reaction Ru(PhEt)* + O* → Ru(cyclo[C(CHCH3)CHCHCHCHCH])* + OH* on Ru(10-11), PhEt: ethylbenzene by harmonic transition-state theory on optB88-vdW//rev-vdW-DF2 (remark: the same calculation in rev-vdW-DF2 missed its lab check on barriers; the barrier may be too low, as DFT didn't follow the whole path) → log₁₀(k1/s⁻¹), forward step, per site with θ = 1 for each adsorbed reactant, T = 200 °C 0.8, log₁₀(k1/s⁻¹), forward step, per site with θ = 1 for each adsorbed reactant, T = 300 °C 2.9, log₁₀(k1/s⁻¹), forward step, per site with θ = 1 for each adsorbed reactant, T = 400 °C 4.4, log10 of the reverse rate coefficient in s⁻¹ per surface site at 300 °C, for unit coverages of the reacting species 2.1